Computed values

amorphous InGaZnO4 of low density (5.24 g/cm³), In atom (bonded to 5 O; 2.72 Å from the defect) at an O vacancy holding one H (charge -1; as H on metal; the missing O was bonded to 1 In, 1 Ga and 1 Zn; nearest metals In at 1.5 Å, Ga at 1.7 Å, Zn at 1.9 Å, Zn at 3.4 Å and Zn at 3.4 Å) by r2SCAN meta-GGA (remark: such values missed their lab check, which had only other elements; a learned potential made the glass; metals trap two of the electrons, and in HSE06 such forms are almost never as stable as charge +1) -> C_Q(¹¹⁵In) -223 MHz, EFG asymmetry parameter η 0.76